Within r2SCAN, CdHg4Se2Te3 (C2/m) (at 3 GPa) is found to have an average volume per atom of 25.4 Å^3/atom.
InN3W (Pmc21) (on the lattice of YWN3) was studied in SG4, where its median of the energy distribution of optical transitions equals 3.616 eV.
Within vdW-DF-cx, GeSiTi2 (Pmmm) (+4.5% shear strain between [001] and [100]) is found to have a density of states within about 0.2 eV of the Fermi energy of 0.601 states/eV per atom, an average vF of 3.575 10⁵ m/s, an energy difference ΔE with respect to the unstrained lattice of 5.819 meV atom⁻¹ and a stress in shear of 2.703 GPa.
AgAuIn2Te8 (P-1) was studied in r2SCAN, where its density of states within about 0.4 eV of the Fermi energy equals 0.480 states/eV per atom.
Al2I6Sn (R3) was studied in SCAN+rVV10, where its formation enthalpy equals -0.81 eV/atom.
BaIrO4Rb2 (P-4m2) was studied in PBEsol, where its maximum site-projected spin moment equals 1.554 Bohr magnetons.
Within MACE-MPA-0 (machine-learned potential), Ir2O7P2 (Fd-3m) is found to have a formation enthalpy of -0.76 eV/atom.
Lu2SSe2 (Immm) was studied in HSE06, where its calculated band gap equals 1.79 eV.